Computed values

With LDA + Kubo-Greenwood on PBEsol geometries, we obtain for randomly placed Ta atoms on Ir sites in Ir (Fm-3m) (12.0 per 100 lattice sites, atoms at rest, averaged over directions) (remark: spin-orbit coupling, which is left out, would probably raise it) a ρ_res of 37.0 μΩ-cm and a specific residual resistivity of the defects ρ0/c of 3.1 μΩ cm per % of sites.